Q: What does DFT-HSE06 give for a (010)-oriented Cu₂CdGeSTe₃ surface [Cm] (8.4 Å slab)?
A: The ionization potential is 5.57 eV.

Q: What does r²SCAN+rVV10 give for a (010)-oriented In₄NP₂As surface [Cm] (8.0 Å slab)?
A: The ionization potential is 5.41 eV.

Task: estimate the DFT-r2SCAN result for a (100)-oriented Zn₃SSeTe surface [Imm2] (4.0 Å slab).
Answer: ionization potential 5.44 eV

Q: What does DFT-PBEsol give for a (100)-oriented Ag₂InBS₄ surface [I4̄] (13.9 Å slab)?
A: The ionization potential is 4.90 eV.

Q: What does DFT (LDA) give for a (100)-oriented Cu₂SiSe₃ surface [Cmc2₁] (11.5 Å slab)?
A: The ionization potential is 4.98 eV.

Task: estimate the rev-vdW-DF2 result for the (100) surface of CaAg2SiSe4 [I222] (3.5 Å film).
Answer: ionization potential 5.91 eV

Q: What does DFT-HSE06 give for a (001)-oriented RhAsTe surface [P2₁3] (12.3 Å slab)?
A: The ionization potential is 5.12 eV.

Task: estimate the DFT-r2SCAN result for the (001) face of LaVO₄ (lanthanum vanadium oxide) [I4₁/a] (14.8 Å slab).
Answer: ionization potential 7.07 eV

Q: What does HISS give for a sheet of PbO (lead oxide) [P6₃mc] (2-layer) (remark: doubtful)?
A: The ionization potential is 5.27 eV.

Q: What does SOGGA give for a (010)-oriented Cd₃SeTe₂ surface [Cc] (13.5 Å slab)?
A: The ionization potential is 5.28 eV.

Task: estimate the DFT-HSE06 result for a (100)-oriented ordered Mg₀.₄Cd₀.₆S₀.₂Te₀.₈ surface [Imm2] (4.5 Å slab).
Answer: ionization potential 6.29 eV

Q: What does HSE12s give for the (010) surface of TlI3 [Pnma] (12.4 Å film)?
A: The ionization potential is 6.70 eV.

Task: estimate the DFT-HSE06 result for the (100) surface of CdHgS2 [Pna21] (3.6 Å film).
Answer: ionization potential 6.07 eV

Task: estimate the HSEsol result for a (001)-oriented ordered Mg₀.₅Zn₀.₅O surface [I4₁/amd] (4.3 Å slab).
Answer: ionization potential 5.57 eV

Task: estimate the DFT-HSE06 result for the (11-20) surface of InGaP2 [R-3m] (4.0 Å film).
Answer: ionization potential 5.26 eV

Task: estimate the DFT-PBEsol result for a (112̄0)-oriented KCdSbCl₆ surface [P312] (13.7 Å slab).
Answer: ionization potential 6.69 eV

Q: What does DFT-PBEsol give for the (001) surface of In2S2Se [C2/c] (8.9 Å film)?
A: The ionization potential is 6.40 eV.

Task: estimate the DFT-HSE06 result for a (100) film of Na2Tl3Br5 (about 13 Å thick (on the ordered crystal's own axes), with In for the outermost Tl).
Answer: ionization potential 6.31 eV

Q: What does DFT-HSE06 give for a (101̄0)-oriented InSbSe₂ surface [R3̄m] (7.2 Å slab)?
A: The ionization potential is 4.85 eV.

Task: estimate the DFT-r2SCAN result for the (110) surface of CsO [Cmce] (10.6 Å film).
Answer: ionization potential 2.05 eV

Q: What does DFT-r2SCAN give for a (010)-oriented GeS₂ surface [Fdd2] (20.7 Å slab)?
A: The ionization potential is 6.49 eV.

Task: estimate the DFT-PBEsol result for a neutral Te-on-S antisite defect (site 1 of 2) in a sheet of ordered In₂SSe₁.₅Te₀.₅ (20 atoms/cell) (remark: doubtful).
Answer: ionization potential 5.64 eV

Task: estimate the DFT-r2SCAN result for a (010) film of Ba₃Cu₂O₅ (barium copper oxide) (film thickness ~8 Å, plane indexed on the ordered lattice, Sr replacing the outermost Ba atoms).
Answer: ionization potential 3.36 eV

Q: What does HISS give for the (010) face of ScNbO₄ (scandium niobium oxide) [C2/c] (5.2 Å slab) (remark: doubtful: the cells may differ in a second way, such as a distortion that only some of them made, so their differences needn't come from the stated change)?
A: The ionization potential is 8.18 eV.